According to DFT-HSE06, Sb substituting for Si (site 2 of 2) in Pd2Si in P31m (1 in 9) has a D(E) averaged from about 0.4 eV below to about 0.4 eV above E$_{F}$ of 0.145 states/eV per atom. At the DFT-PBEsol level, an arsenic atom occupying an oxygen lattice site (site 2 of 6) in Sc$_{3}$ZrO$_{6}$ in P2$_{1}$/m (1 in 24) shows a D(E) averaged from about 0.4 eV below to about 0.4 eV above E$_{F}$ of 0.093 states/eV per atom. According to r²SCAN+D3(BJ), Nb9AlB17 in C2/m (far pair) has a D(E) averaged from about 0.4 eV below to about 0.4 eV above E$_{F}$ of 0.333 states/eV per atom. According to TM, a neutral O vacancy in BiTeS2O in P4/nmm (40-atom cell) has a D(E) averaged from about 0.4 eV below to about 0.4 eV above E$_{F}$ of 0.190 states/eV per atom. At the GAM level, a strontium atom occupying a barium lattice site in Ba$_{2}$PdCuAl$_{6}$ in R$\bar{3}$m (1 in 8) shows a D(E) averaged from about 0.4 eV below to about 0.4 eV above E$_{F}$ of 0.318 states/eV per atom. According to DFT-PBEsol, a palladium atom occupying a chromium lattice site in C15 NbCr$_{2}$ in Fd$\bar{3}$m (1 in 16) has a D(E) averaged from about 0.4 eV below to about 0.4 eV above E$_{F}$ of 1.132 states/eV per atom. According to DFT-PBEsol, a tellurium atom occupying a sulfur lattice site (site 2 of 2) in Y$_{4}$AgSeS$_{2}$ in P2/m (1 in 8) has a D(E) averaged from about 0.4 eV below to about 0.4 eV above E$_{F}$ of 0.526 states/eV per atom. At the DFT-r2SCAN level, Cs2MgPbAsP in Pmm2 shows a D(E) averaged from about 0.4 eV below to about 0.4 eV above E$_{F}$ of 0.195 states/eV per atom and a Cs$_{2}$MgPbP$_{2}$–Cs$_{2}$MgPbAs$_{2}$ mixing energy (P$\bar{4}$m2 endmembers as reference) of 0.237 meV atom⁻¹.